{"compound": "NpB4", "space_group": "P4/mbm", "method": "DFT (r2SCAN)", "mean Bader charge (Np) [e]": 1.60, "mean Bader charge (B) [e]": -0.40}